Calculated properties

Al3Ru2 (P63/mmc) by PBEsol => theoretical density 6.139 g/cm3, average nearest-neighbor distance 2.438 Å, unit-cell edge length a 3.351 Å, unit-cell edge length c 15.75 Å, average distance from the Al site to its first coordination shell 2.466 Å
Pb2CaTeO6 (Fm-3m) by PBE => theoretical density 7.654 g/cm3, average nearest-neighbor distance 2.176 Å, unit-cell edge length a 8.380 Å, avg. NN distance at the Ca site (6 neighbors) 2.251 Å; vs experiment: Pb2CaTeO6 (monoclinic): density 7.888 g/cm³ (X-ray density)
HfTi2CN2 (Immm) by PBEsol => theoretical density 8.454 g/cm3, average nearest-neighbor distance 2.159 Å
Li2TaSbO6 (P4/m) by PBE => theoretical density 5.927 g/cm3, average nearest-neighbor distance 2.064 Å, unit-cell edge length a 5.413 Å, unit-cell edge length c 3.945 Å, avg. NN distance at the Sb site (6 neighbors) 1.986 Å